compound  symmetry  case  theory  result
trigonal Hf6CN2  P-31m  -1.5% biaxial strain in the (10-10) plane  r2SCAN+SOC  average volume per atom 15 Å³/atom
monoclinic PbGe3SSe3  Cm  -  BLYP  conduction-band effective mass 0.34 m_0
trigonal Zr4SSe6Te  P3m1  -  rVV10  ΔHf -1.3 eV per atom
Sc4S2SeTe3  Imm2  -  DFT-PBEsol  average DOS within approximately ±0.2 eV of the Fermi level 0.489 states/eV per atom
WPt3  Pm-3n  -  DFT-PBEsol  average DOS within approximately ±0.2 eV of the Fermi level 0.317 states/eV per atom
tetragonal Na5InF8  I-4  -  mTASK  calculated band gap Eg 7.5 eV
cubic Nb3Pd  Pm-3n  -  DFT-HSE06  average volume per atom 17 Å³/atom
orthorhombic HfNAt  Pmmn  -  vdW-DF2  G_VRH 22.38 GPa; Hill-averaged Young's modulus 55.58 GPa; Poisson's ratio (Hill) 0.242
La2Ni3ZnSb4  P-4m2  +1% uniaxial strain along [110]  PET-OMat-S (machine-learned potential)  average volume per atom 21 Å³/atom
tetragonal MnRh2Ga4  P4/mmm  -  DFT-r2SCAN  bulk modulus B 144 GPa
trigonal CaScMn2Ge2  P-3m1  -  DFT-PBEsol  calculated band gap Eg 0.0 eV
trigonal Ga2Al2NP3  P3m1  +3% uniaxial strain along [0001]  DFT-r2SCAN  ΔE vs. the undeformed cell 10.02 meV/atom; applied uniaxial stress (σ > 0 for tension) 6.021 GPa